Calculations on Na2MgF4 [I4/mmm] with r2SCAN yield a density of 2.80 g cm⁻³, a signed distance to the hull of all other phases (positive above) of 59 meV atom⁻¹ and a cohesion energy of 4.35 eV atom⁻¹.
With r2SCAN, we obtain for YbPtGa [Pnma] a density of 12.61 g cm⁻³, a signed distance to the hull of all other phases (positive above) of -59 meV atom⁻¹, a cohesion energy of 4.62 eV atom⁻¹ and a N(E_F) of 0.95 per eV per atom.
With VASP (PBEsol with hybrid band edges), we obtain for BP, doped with 10^19.1 cm⁻³ Be, grown at 1100 °C with anion share 0.7 a log10 of the free hole concentration p in cm⁻³ of 18.91, a decimal logarithm of the compensation charge density in cm⁻³ of 15.75 and a chemical potential excess over saturation of 0.240 eV.
With r2SCAN+rVV10, we obtain for Rh(HF2)3 [R-3] a density of 3.45 g cm⁻³, a signed distance to the hull of all other phases (positive above) of 49 meV atom⁻¹ and a cohesion energy of 3.51 eV atom⁻¹.